Calculated properties

Crystal  Space group  System  Functional  Remark  Result
Ge4SSe3  Pm  -  rev-vdW-DF2  -  shear modulus (VRH average) 20.59 GPa; Young's modulus E in the Hill approximation 50.38 GPa; Poisson's ratio (Hill) 0.223
WMoAl10  P312  Pb substituting for Al (site 1 of 5), 10% Pb  r2SCAN meta-GGA  -  mean density of states in a window of roughly ±0.4 eV centred on EF 0.244 states/eV per atom
antifluorite K2S  -  substitutional Cl on the S site, 1 in 8  r2SCAN meta-GGA  -  a-axis lattice constant 7.481 angstrom; doped-site bond distance d_avg, averaged over the 8 nearest neighbours 3.375 angstrom; volume change per atom 2.964 %
MgZnO2  -  slab cut parallel to the (001) plane, about 9 Å thick ({100} on the underlying cubic axes)  DFT (PBE)  -  electron affinity 3.30 eV
Ge2Si  P3m1  neutral Si vacancy (site 4 of 4), 48-atom cell, Ge-rich  DFT-LDA  doubtful: it includes the strain energy of another functional's geometry  energy of formation 2.21 eV
ZrTiSi2  P21/m  -  DFT (PBEsol)  -  average volume per atom 16.0 Å³/atom
YAlO3  -  slab cut parallel to the (11-20) plane, about 11 Å thick (on the ordered crystal's own axes), with Se for the outermost O  DFT (PBE)  -  average distance from each atom to its closest neighbor 2.007 angstrom; thickness excluding van der Waals radii 11.57 angstrom; distance from a substituted site to the nearest host atom in the film 2.440 angstrom
AlScO3  R32  -  PW91  -  calculated electronic band gap 4.34 eV